Calculated properties

formula; space group; system; functional; remark; result
Sc(OH)₂(H₂O)–NHSc(OH)₂(H₂O) + H₃O⁺(aq) (Sc–N acid hydrolysis, ScN cluster model); -; 3 further explicit waters, etchant at 1 mol/L, hydrolysis; LC-ωPBE-D3(BJ)/SMD//B3LYP-D4; "this method missed its lab check; the change with temperature is unreliable; the metal has fewer neighbors than in many solids, so may react far more easily than its film; the metal may hold too few waters; ωB97M-V's barriers on metals are below measured ones; forms with a further bridge, which can be much lower, were left out"; "decadic logarithm of the Eyring–Polanyi rate per bond in s⁻¹ at 80 °C with etchant at 1 mol dm⁻³ 4.7; decadic logarithm of the Eyring–Polanyi rate per bond in s⁻¹ at 160 °C with etchant at 1 mol dm⁻³ 6.0"
wurtzite gallium nitride; #186; Ca–Zn defect pair (Ca(Ga)–Zn(Ga)), charge -1, spin 1/2, about Cs symmetry, nucleus: Ca with 4 N at 2.21 to 2.26 Å, part of the defect, 2.23 Å from the atom with the most spin; r²SCAN on HSE06 geometries; -; "calcium-43 NQCC -2.08 MHz; ∫(ρ↑ − ρ↓) dV over the atom's Voronoi cell 0.038 electrons"
silicon (100) surface in the 2×1 reconstruction with one fluorine atom at each end of every dimer; -; "etch step (*Si)2(*SiF)SnF + F2(g) → (*Si)(*SiF)SnF2 + *SiF (F2 breaking the Sn-Si back bond; Sn in place of the reacting Si atom), 1.18 nm² cell"; r²SCAN+rVV10; -; "d(Sn–F) of the new bond in the product 1.91 Å; d(Si–F) of the new bond in the product 1.65 Å"
m-HfO₂(010) sandwiched by W(110) electrodes; -; "W atom (bonded to 1 O at 2.17 Å and 10 W at 2.71 to 3.22 Å; bonded to the added O; 2.2 Å into the electrode from the electrode's outer plane) at interstitial O (2.5 Å into the electrode from the electrode's outer plane) in a stack"; LAK ΔSCF on r²SCAN geometries; "atoms' shifts narrowly missed their lab check; one small model of the interface"; "W 4f7/2 XPS peak position in binding energy (EF = 0, calibrated to one measured peak) 31.48 eV; ΔBE of W 4f (reference: mean line inside the electrode, defect absent) 0.40 eV"
amorphous 1:4:1 indium-gallium-zinc oxide; -; "Ga atom (neighbours O at 1.82, 1.82, 1.88 and 1.91 Å; nearest metal Ga at 2.83 Å; 2.61 Å from the defect) at interstitial H (charge +1; as a hydroxyl; nearest metals Zn at 2.4 Å, Ga at 2.6 Å, In at 2.7 Å, Ga at 2.9 Å and Ga at 3.3 Å)"; DFT (r2SCAN); "not checked against measurements; a learned potential made the glass; without the cell's charged background, about 0.2 eV higher per unit of positive charge; with the core hole its sign may differ"; "initial-state Ga 1s core-level binding energy shift relative to the Ga average in the defect-free film 0.28 eV; initial-state ΔBE(Ga 1s) vs. the same atom without the defect 0.54 eV"
ferroelectric o-phase (Pca21) Hf₀.₅Zr₀.₅O₂ (001) layer between two grounded W (110) contacts; -; 8 cation planes thick, ordered alloy, bcc W strained to fit the film, abrupt single-domain model, polarization counted from cubic fluorite, with Mg in place of all the outermost cations and 1 O removed for each outermost cation at its top interface, polarized away from the top interface, planes counted from the interface that the polarization points away from; r²SCAN+rVV10; "not checked against measurements; the film became distorted at an interface"; "DOS at the Fermi level in cation layer 1 0.014 per eV per cation; DOS at the Fermi level in cation layer 2 0.0046 per eV per cation; DOS at the Fermi level in cation layer 3 0.00045 per eV per cation; DOS at the Fermi level in cation layer 4 4.3e-05 per eV per cation; DOS at the Fermi level in cation layer 5 5.2e-05 per eV per cation; DOS at the Fermi level in cation layer 6 0.00065 per eV per cation"
rhombohedral PZT 50/50; #160; Cd incorporated on the Ti sublattice (Cd(Ti)); DFT (r2SCAN); this charge state isn't settled; "r_min(Cd–O), charge state q = +2 2.14 Å; Cd dopant offset from the lattice site at q = +2 0.08 Å; r_min(Cd–O), charge state q = -2 2.17 Å; Cd dopant offset from the lattice site at q = -2 0.03 Å"
aqueous-phase peracetic acid oxidation of the Ge-Sn bond in a Ge(OH)₃-SnH₃ cluster representing GeSn; -; 3 further explicit waters, etchant at 1 mol/L, multistep oxidation; LC-ωPBE-D3(BJ)/SMD//B3LYP-D4; "this method missed its lab check; the change with temperature is unreliable"; decadic logarithm of the Eyring–Polanyi rate per bond in s⁻¹ at 80 °C with etchant at 1 mol dm⁻³ -6.3
amorphous 3:2:1 indium-gallium-zinc oxide; -; "O atom (of a hydroxyl; neighbours In at 2.11 Å (which has 5 O), Ga at 2.15 Å (5 O), In at 2.33 Å (6 O); H at 0.982 Å; 0.98 Å from the defect) at interstitial H (charge -1; as a hydroxyl; nearest metals Ga at 2.4 Å, Ga at 2.5 Å, In at 2.6 Å, In at 2.9 Å and Ga at 3.3 Å)"; DFT (r2SCAN); "such values missed their lab check; a learned potential made the glass; metals trap two of the electrons, and in HSE06 such forms are almost never as stable as charge +1"; "¹⁷O quadrupolar coupling constant C_Q -5.76 MHz; electric-field-gradient (EFG) asymmetry η 0.60"
monoclinic zirconia; #14; La–vacancy defect pair (La(Zr)–V(O)), charge -2, spin 1/2, on the O site with 3 Zr at a mean 2.09 Å, about C1 symmetry, nucleus: Zr with 7 O at 2.11 to 2.26 Å, 3.27 Å from the atom with the most spin; DD-PBE0 on HSE06 geometries; "hardly checked against measurements for such a metal; much of the isotropic part may be the PAW potential's error; the isotropic part is numerically unsure by about 3 MHz; the orbital term is left out, and may be large; the isotropic part lacks core polarization"; isotropic ⁹¹Zr HFCC 24.4 MHz
amorphous In-Zn oxide (In:Zn = 1:3); -; O atom (neighbours Zn at 1.90 Å (which has 4 O), In at 2.10 Å (5 O), In at 2.12 Å (6 O)), defect-free, quenched sample 5, 1 eV broadening, energy scale calibrated to ZnO's measured peak; r²SCAN with a full core hole; "not checked against measurements; a learned potential made the glass"; "peak absorption cross section at the oxygen K edge (1st peak out of 3) 0.87 Mb; absolute height of the 2nd of 3 peaks in the oxygen K-edge absorption spectrum 0.84 Mb; oxygen K-edge X-ray absorption cross section at peak 3 of 3 0.51 Mb"
antipolar orthorhombic (Pbca) HfO2 with Y on 6.25% of the cation sites and Ta on 6.25% of the cation sites; -; clamped to the polar phase's (001) plane at -2% biaxial strain, in its own lowest orientation, one quasi-random Hf28Y2Ta2O64 cell; r²SCAN+rVV10; not checked against measurements; energy relative to the polar o-phase (Pca2_1) film -49.4 meV per formula unit